DFT results

formula  space group  system  functional  remark  minimum stable charge q$_{min}$ [e]
luzonite-type Ga$_{0.75}$Al$_{0.25}$As  -  $\mathrm{Cr_{i}}$ defect, an ordered alloy  DD-RSH-CAM  a lower state may be missing; this method missed its lab check  0.00
ScAl7N8  Cm  Re on Al's site, an ordered alloy, on the 2a site with 4 N neighbours at a mean 1.91 Å  DFT-HSE06  a charge may not be stable  -3
ordered Mg$_{0.5}$Zn$_{0.5}$Se  P$\bar{4}$m2  $\mathrm{Pd_{i}}$ defect, an ordered alloy  DFT-HSE06  a lower state may be missing; a further charge may be stable; this method missed its lab check  0.00
alpha-tellurium(IV) oxide  P4$_1$2$_1$2  $\mathrm{Zn_{i}}$ defect  DFT-HSE06  a lower state may be missing; this method missed its lab check  -2